First-principles data

Q: What does MACE-MPA-0 (machine-learned potential) give for the (11-20) surface of Nb3W2Mo (P3m1) (t_film = 6.8 Å)?
A: The surface energy is 2.6 J/m^2.

Q: What does PBE+D3(BJ) give for the (1 0 0) surface of B2AlN3 (I-4m2) (t_film = 8.2 Å) (remark: doubtful: it includes the strain energy of another functional's geometry)?
A: The surface energy is 2.4 J/m^2.

Task: estimate the PBEsol result for the (1 0 0) surface of PtAuSn8 (C222) (t_film = 6.4 Å) (remark: doubtful: the cells may differ in a second way, such as a distortion that only some of them made, so their differences needn't come from the stated change).
Answer: surface energy 0.6 J/m^2

Task: estimate the PBE result for the (0 0 1) surface of tetragonal WSi2 (I4/mmm) (t_film = 15.6 Å) (remark: doubtful: it includes the strain energy of another functional's geometry).
Answer: surface energy 2.5 J/m^2

Task: estimate the r2SCAN result for the (11-20) surface of TiTaCN (R3m) (t_film = 6.1 Å).
Answer: surface energy 3.2 J/m^2

Q: What does PBEsol give for the (010) surface of ZrTiSi4 (Pmmn) (7.2 Å film) (remark: doubtful: it includes the strain energy of another functional's geometry)?
A: The surface energy is 1.8 J/m^2.

Task: estimate the AM05 result for the (1 1 0) surface of B2 NiAl (Pm-3m) (t_film = 12.1 Å) (remark: doubtful: it includes the strain energy of another functional's geometry).
Answer: surface energy 2.0 J/m^2

Q: What does PBEsol+D3 give for the (1 0 0) surface of HgMg2SeTe2 (Imm2) (t_film = 4.5 Å) (remark: doubtful: it includes the strain energy of another functional's geometry)?
A: The surface energy is 0.4 J/m^2.